r2SCAN ΔSCF run on amorphous InGaZnO₄ (a-InGaZnO₄), Ga atom (with a share of the trapped electrons; neighbours O at 1.89, 1.93 and 1.93 Å; nearest metal In at 2.64 Å; 3.13 Å from the defect) at interstitial H (charge -1; as a hydroxyl; nearest metals Ga at 2.4 Å, Zn at 2.6 Å, In at 2.8 Å, Ga at 3.1 Å and Zn at 3.3 Å) (remark: not checked against measurements; a learned potential made the glass; metals trap two of the electrons, and in HSE06 such forms are almost never as stable as charge +1; includes a lasting rearrangement of the glass; without the cell's charged background, about 0.2 eV higher per unit of positive charge) finished: core-level Ga 2p binding-energy shift (relative to its element's mean in the defect-free film) = -0.16 eV